According to PET-MAD-S 1.6 (machine-learned potential), Zr4CN2 (space group I-4m2) has a mean atomic volume of 14.2 Å3/atom. At the LDA level, PbCdSn2Se4 (space group P2/m) (-1.5% uniaxial deformation along [100]) shows a theoretical band gap of 0.00 eV.